Calculated properties

| formula | symmetry | functional | remark | result |
|---|---|---|---|---|
| TiTa2W3 | No. 35 | r²SCAN | - | cell volume per atom 16.7 Å^3/atom |
| Bi8PdRh3 | No. 12 | r²SCAN | doubtful: the cell and its end members may not have kept one structure | mixing energy relative to Bi2Pd and Bi2Rh in the I4/mmm structure -14.84 meV atom⁻¹ |
| F | No. 12 | DD-r2SCANH | - | theoretical smallest valence-to-conduction band gap at the same k-point 11.96 eV |
| Ca2InCuP2 | No. 187 | LDA | - | formation enthalpy -0.57 eV atom⁻¹ |